Simulation summary

crystal; symmetry; theory; CIE L*; CIE a*; CIELAB b*; chroma (C*ab)
CaRhZnGe2; I-4m2; r2SCAN; 68; -2; -4; 5
CrRh5Zn2; I4/mmm; r2SCAN; 87; 0.00; 0.00; 0.00
LiLa2Ni4Si3; P-4m2; r2SCAN; 76; 5; 6; 8
La5InTe4; I4/m; r²SCAN+rVV10; 63; 3; 17; 17
W2Fe3Co; P63/mmc; r2SCAN; 81; 0.00; 2; 2
NdPdP; P63/mmc; r2SCAN; 73; -1; 13; 13
TiCo4Ga; F-43m; r2SCAN; 81; 3; 2; 3
Ir3Ga4; R-3m; r2SCAN; 76; -3; 2; 4
MgHfAgIn; P4mm; r2SCAN; 80; 2; 0.00; 2
CaLaZnSi3; Fmmm; r2SCAN; 68; 1; -6; 6
RhSbTe4; P2/m; r²SCAN+rVV10; 84; -1; -1; 1
Th7Co3; P63mc; r2SCAN; 86; 1; 2; 2
PtInSb; P4/nmm; r2SCAN; 75; 5; -4; 7
Cu2InAl3; P-4m2; r2SCAN; 74; -4; -21; 22
Sr3YS4; Cmmm; r²SCAN+rVV10; 29; -1; -16; 16
SmRh3Si2; P6/mmm; r2SCAN; 83; -7; 20; 21
LiPd2Pb; Fm-3m; r2SCAN; 74; 11; 10; 15
RhZn6; Fm-3m; r2SCAN; 74; 11; -3; 12
WNi12Ge3; P4/mmm; r2SCAN; 83; 1; 4; 4
Ca2Pd5Au2In; P4/mbm; r2SCAN; 77; -1; 1; 1
LiSmSn2; Cmcm; r2SCAN; 77; 2; 2; 3
Nb6InSn; Pm-3; r2SCAN; 80; 3; 1; 3
YNb2Ru5B2; Cmmm; r2SCAN; 80; 0.00; -1; 1
Ba3Ir2Zn7; I4/mmm; r2SCAN; 63; -2; 0.00; 2
Sc6IrSn2; P-62m; r2SCAN; 70; -2; 1; 2
Co3Si4; Pnma; r2SCAN; 74; 2; 2; 3
BaLaPt2Zn2; P-3m1; r2SCAN; 79; 2; 16; 16
TiNb5Pt2; P-4m2; r2SCAN; 85; -1; 1; 2
Ba2Zn4SnGe3; P-4m2; r2SCAN; 77; 0.00; -5; 5
Cu3Ag4; I4/mmm; r2SCAN; 90; 4; 15; 15
Sr2Mg6Au3; P-62m; r2SCAN; 91; 2; 2; 3
SrPtBi; Pnma; r²SCAN+rVV10; 72; 1; -1; 1